DFT results

Formula  Space group  Functional  Electronic DOS at the Fermi energy [per eV per atom]
Al2In2Ba  I4/mmm, tetragonal  DFT (r2SCAN)  0.20
CuPd4Sr2Ge3  P-4m2, tetragonal  DFT (r2SCAN)  0.47